Simulation summary

1. In₇GaTe₄Se₄ (Pm), phosphorus replacing tellurium (P_Te) (site 1 of 4), substitution level 1/8: rVV10 theoretical gap between filled and empty levels 0.000 eV
2. wurtzite-stannite Cu₂ZnSnS₄, bismuth replacing sulfur (Bi_S) (site 3 of 3), substitution level 1/16: GGA-PBEsol (remark: doubtful: the moment doesn't fit the electron count, so bands are partly filled on this k-mesh) theoretical gap between filled and empty levels 0.000 eV
3. Hf₄S₂Se₅Te (Pm), arsenic replacing selenium (As_Se) (site 4 of 5), substitution level 1/20: r2SCAN+D3(BJ) theoretical gap between filled and empty levels 0.000 eV
4. K2CdPbO4 (P2/m): B3LYP theoretical gap between filled and empty levels 2.452 eV
5. Na₂NiVF₇ (Imma): HSE06 (remark: not the ground state) theoretical gap between filled and empty levels 3.459 eV, largest spin moment on one atom 1.794 μB
6. LaPd₃S₄ (Pm3̄n): HSE06 theoretical gap between filled and empty levels 0.000 eV
7. Cd₅HgSeTe₅ (P3m1), neutral vacant cadmium site (Va_Cd) (site 5 of 5), supercell of 36 atoms: HSE06 theoretical gap between filled and empty levels 0.000 eV
8. Ta₃Al₂C (P4₁32), thallium replacing aluminum (Tl_Al), substitution level 1/16: vdW-DF3-opt1 theoretical gap between filled and empty levels 0.000 eV